DFT results

intermetallic FeCoNi (I4mm) / MACE-MPA-0 (machine-learned potential) (remark: without LO-TO splitting) / maximum zone-center phonon frequency (no LO-TO splitting) 223 cm-1
GaAl5 (P-6m2) / SevenNet-l3i5 (machine-learned potential) / ΔEf 0.01 eV/atom
Cd3SSe2TeZn (Cm), +2% uniaxial strain parallel to [010] / Stillinger-Weber (force field) (remark: without LO-TO splitting) / maximum zone-center phonon frequency (no LO-TO splitting) 397 cm-1
Ag2CdGeSe3Te (Cm), +0.8% biaxial strain in the (010) plane / vdW-DF2 (remark: without LO-TO splitting) / maximum zone-center phonon frequency (no LO-TO splitting) 212 cm-1
intermetallic Ta2CoAl3 (R-3m) / r2SCAN+SOC / volume 14.5 A^3/atom
BeCdGeO2S2 (C2) / r²SCAN / mean electronic dielectric constant ε∞ 4.791 / polarization-averaged long-wavelength refractive index 2.189
Br2HfSe2 (P-1) / rVV10 / ΔEf -1.20 eV/atom
Hf2N2O (I4/mmm) / PBEsol on HSE06 bands+SOC / 300 K electron mobility averaged over x, y and z 182.0 cm²/(V s) / basal-plane electron mobility at room temperature 271.8 cm²/(V s) / electron mobility along the c axis at room temperature 2.456 cm²/(V s) / directionally averaged hole mobility at room temperature 74.85 cm²/(V s) / 300 K ab-plane hole mobility μh 112.1 cm²/(V s) / 300 K hole mobility along the crystallographic c axis 0.388 cm²/(V s)
YAlF6 (yttrium aluminum fluoride) (Fm-3m) / LDA / volume 15.2 A^3/atom
Ga4SSe3 (P6_3mc), ε_biax = +2.4% in the (0001) plane / HSE06+D3(BJ) / theoretical lowest direct bandgap 1.382 eV / strain energy Es 10.44 meV per atom / half-trace of the in-plane stress tensor (compression negative) 2.925 GPa
HgMg3Se3Te (P3m1), (11-20) biaxial strain, ε∥ = +2.4%, ε⊥ = 0 / GGA-PBEsol / lowest optical phonon frequency at Γ (imaginary shown as negative) 25.14 cm-1
10H-CSi (P3m1), -0.5% uniaxial strain parallel to [0001] / GGA-PBEsol / lowest optical phonon frequency at Γ (imaginary shown as negative) 89.79 cm-1 / mean electronic dielectric constant ε∞ 7.175 / polarization-averaged long-wavelength refractive index 2.679 / refractive index difference ne − no 0.045; vs measured: unstrained CSi (3C, F-43m): electronic permittivity = 6.38 (infrared transmission); unstrained CSi (phase not stated): size of the birefringence = 0.043 (single crystal, at 589 nm); unstrained CSi (trigonal): refractive index = 2.654 (293 K)